* C3H2AgN3O2 (P2_1/c): r2SCAN+rVV10 bulk over shear modulus 3.13, longitudinal sound speed 3.93 km/s, transverse sound speed 1.86 km/s, mean sound speed 2.09 km/s, Debye temperature 280 K, minimum lattice thermal conductivity 0.86 W/(m K)
* BaVOF4 (Fdd2): r2SCAN+U bulk over shear modulus 2.16, longitudinal sound speed 4.30 km/s, transverse sound speed 2.30 km/s, mean sound speed 2.57 km/s, Debye temperature 315 K, minimum lattice thermal conductivity 0.84 W/(m K)